PbTe<sub>3</sub> (space group P4/mmm) by r2SCAN+rVV10 -> ω<sub>p</sub>,mid/ω<sub>p</sub>,max (principal values) 0.99, fraction of incident solar radiation absorbed by a flat surface 28 %, luminous transmittance in daylight (200 nm film) 0.00 %, Q<sub>LSP</sub> (−ε′/ε″) at 555 nm 0.46, R(555 nm) 70 %, ΔR between polarizations at 555 nm 6 points